DFT results

formula & space group & case & theory & calculated band gap [eV] \\
\hline
rhombohedral Nb$_2$CSe$_2$ & R$\bar{3}$m & started as R-3m & optB88-vdW & 0.00 \\
CoAg3Au3In5 & P3m1 & - & HSE06 & 0.00 \\